{"formula": "Ga₃AlPBi₂As", "sg": "Pmm2, No. 25", "xc": "PBEsol", "polycrystalline transverse sound velocity [km/s]": 2.197, "θ_D^el [K]": 245.3}
{"formula": "SrZrSi₂O₇", "sg": "Cmcm, No. 63", "xc": "PBEsol", "polycrystalline transverse sound velocity [km/s]": 3.070, "θ_D^el [K]": 435.4}
{"formula": "CdI₂Cl", "sg": "C2, No. 5", "xc": "LDA", "polycrystalline transverse sound velocity [km/s]": 0.856, "θ_D^el [K]": 87.32}
{"formula": "Mg₈Te₇O", "sg": "P3m1, No. 156", "xc": "PET-MAD-S 1.6 (machine-learned potential)", "polycrystalline transverse sound velocity [km/s]": 1.932, "θ_D^el [K]": 208.5}
{"formula": "Zn₂Cd₂SeTe₃", "sg": "C2, No. 5", "xc": "PBEsol", "polycrystalline transverse sound velocity [km/s]": 1.812, "θ_D^el [K]": 196.1}
{"formula": "BaFe₂O₆", "sg": "P3̄1m, No. 162", "xc": "HSE06", "remark": "not the ground state", "polycrystalline transverse sound velocity [km/s]": 3.115, "θ_D^el [K]": 437.7}
{"formula": "LaMnPb", "sg": "P4/nmm, No. 129", "xc": "PBEsol", "remark": "not the ground state", "polycrystalline transverse sound velocity [km/s]": 1.509, "θ_D^el [K]": 170.8}
{"formula": "B₂NP", "sg": "P4̄m2, No. 115", "xc": "PBEsol", "polycrystalline transverse sound velocity [km/s]": 8.067, "θ_D^el [K]": 1292}
{"formula": "AgAu", "sg": "Pmma, No. 51", "xc": "PBEsol", "polycrystalline transverse sound velocity [km/s]": 1.552, "θ_D^el [K]": 203.8}
{"formula": "Nb₃Cr", "sg": "Immm, No. 71", "xc": "PBEsol", "polycrystalline transverse sound velocity [km/s]": 1.642, "θ_D^el [K]": 221.0}
{"formula": "NaAgIn2S2Te2", "sg": "C2", "xc": "HSE06", "polycrystalline transverse sound velocity [km/s]": 1.623, "θ_D^el [K]": 174.1}
{"formula": "Mo₂SnPbO₈", "sg": "P2₁, No. 4", "xc": "PET-OMAD-S (machine-learned potential)", "polycrystalline transverse sound velocity [km/s]": 1.647, "θ_D^el [K]": 213.0}
{"formula": "Ba₃SSe₂", "sg": "Immm, No. 71", "xc": "PBEsol+D3(BJ)", "polycrystalline transverse sound velocity [km/s]": 2.275, "θ_D^el [K]": 234.8}
{"formula": "Ta2SiGe", "sg": "Cmmm", "xc": "PBEsol", "polycrystalline transverse sound velocity [km/s]": 2.613, "θ_D^el [K]": 345.6}
{"formula": "TiNi₂", "sg": "Cmcm, No. 63", "xc": "PBEsol", "polycrystalline transverse sound velocity [km/s]": 2.847, "θ_D^el [K]": 417.1}
{"formula": "Mg₃Zn₃S₂Te₄", "sg": "P1, No. 1", "xc": "PET-OMat-S+D3(BJ) (machine-learned potential)", "polycrystalline transverse sound velocity [km/s]": 2.047, "θ_D^el [K]": 228.0}
{"formula": "La₃Y₂LuSe₃S₃", "sg": "Cm, No. 8", "xc": "PET-MAD-S 1.6 (machine-learned potential)", "polycrystalline transverse sound velocity [km/s]": 2.436, "θ_D^el [K]": 278.9}
{"formula": "Sr₂LaTaO₆", "sg": "C2/m, No. 12", "xc": "PBEsol", "polycrystalline transverse sound velocity [km/s]": 2.699, "θ_D^el [K]": 366.5}
{"formula": "CdHg3Zn2Se6", "sg": "Cm", "xc": "Stillinger-Weber (force field)", "polycrystalline transverse sound velocity [km/s]": 1.809, "θ_D^el [K]": 203.4}
{"formula": "CuAlSeS", "sg": "Cc, No. 9", "xc": "Hartree-Fock", "polycrystalline transverse sound velocity [km/s]": 2.798, "θ_D^el [K]": 326.2}
{"formula": "In₂GeBr₂I₂", "sg": "C2/m, No. 12", "xc": "r2SCAN", "remark": "doubtful: it relaxed to a cell whose proportions differ from the given one's by over 8%", "polycrystalline transverse sound velocity [km/s]": 1.079, "θ_D^el [K]": 110.4}
{"formula": "Ba2MgO2Cl2", "sg": "C2/m", "xc": "PBEsol", "polycrystalline transverse sound velocity [km/s]": 2.128, "θ_D^el [K]": 252.1}
{"formula": "CoNi3Te8", "sg": "R-3", "xc": "PET-OMat-S (machine-learned potential)", "polycrystalline transverse sound velocity [km/s]": 2.115, "θ_D^el [K]": 252.8}
{"formula": "OsRu₃Se₈", "sg": "R3̄, No. 148", "xc": "r2SCAN", "polycrystalline transverse sound velocity [km/s]": 3.488, "θ_D^el [K]": 440.4}
{"formula": "Sc₄Ru₃Ir", "sg": "Im3̄m, No. 229", "xc": "PET-OMAD-S (machine-learned potential)", "polycrystalline transverse sound velocity [km/s]": 2.618, "θ_D^el [K]": 347.1}
{"formula": "ZrTiNi₆", "sg": "Cmmm, No. 65", "xc": "PET-OMat-S (machine-learned potential)", "polycrystalline transverse sound velocity [km/s]": 3.007, "θ_D^el [K]": 432.3}
{"formula": "In₃GaS₂Se₄", "sg": "P1, No. 1", "xc": "SevenNet-0+D3(BJ) (machine-learned potential)", "polycrystalline transverse sound velocity [km/s]": 1.563, "θ_D^el [K]": 175.2}
{"formula": "ZrTiSi2", "sg": "Pmc21", "xc": "PBEsol", "polycrystalline transverse sound velocity [km/s]": 4.406, "θ_D^el [K]": 576.8}
{"formula": "Ta₄CuAg₃Al₄", "sg": "P2/m, No. 10", "xc": "MACE-MPA-0 (machine-learned potential)", "polycrystalline transverse sound velocity [km/s]": 2.753, "θ_D^el [K]": 363.4}
{"formula": "Ca₃GeS₄", "sg": "Pmm2, No. 25", "xc": "PBEsol", "polycrystalline transverse sound velocity [km/s]": 3.497, "θ_D^el [K]": 413.1}
{"formula": "CuHgInTe₂S", "sg": "P1, No. 1", "xc": "MACE-MPA-0 (machine-learned potential)", "polycrystalline transverse sound velocity [km/s]": 1.566, "θ_D^el [K]": 168.3}
{"formula": "InGa₃Al₃N₇", "sg": "R3m, No. 160", "xc": "PBEsol", "polycrystalline transverse sound velocity [km/s]": 4.315, "θ_D^el [K]": 633.0}